Computed values

Q: What does r2SCAN meta-GGA give for oxygen vacancy near the a-SiO<sub>2</sub>/a-InGaZnO<sub>4</sub> interface (0.8 Å into the amorphous InGaZnO4 from interface 1) (remark: one site in one model; one charge is only metastable; includes a wider rearrangement of the stack; an unsure charge correction; a lower structure may be missing; the same calculation in HSE06 missed its lab check)?
A: The thermodynamic transition level ε(+2/+1) relative to the valence band maximum of amorphous InGaZnO<sub>4</sub> is 2.77 eV.

Task: estimate the HSE06 hybrid DFT result for defect complex of an oxygen vacancy and an added nitrogen atom near the a-Al<sub>2</sub>O<sub>3</sub>/a-InGaZnO<sub>4</sub> heterointerface (1.4 Å into the amorphous Al2O3 from interface 2) (remark: one site in one model; the passivant doesn't stay bonded at the defect; includes a wider rearrangement of the stack; an unsure charge correction; this method missed its lab check).
Answer: thermodynamic transition level ε(+5/+4) relative to the valence band maximum of amorphous InGaZnO<sub>4</sub> 1.34 eV and thermodynamic transition level ε(+4/0) relative to the valence band maximum of amorphous InGaZnO<sub>4</sub> 1.74 eV

Q: What does TASK give for Ga_Hf defect near the interface between amorphous HfO<sub>2</sub> and the amorphous InGaZnO<sub>4</sub> beneath it (2.0 Å into the amorphous HfO2 from interface 2, at a site bonded to 6 O) (remark: one site in one model; one charge is only metastable; the glass itself may hold the carrier; the same calculation in HSE06 missed its lab check)?
A: The thermodynamic transition level ε(0/-1) relative to the valence band maximum of amorphous InGaZnO<sub>4</sub> is 0.00 eV.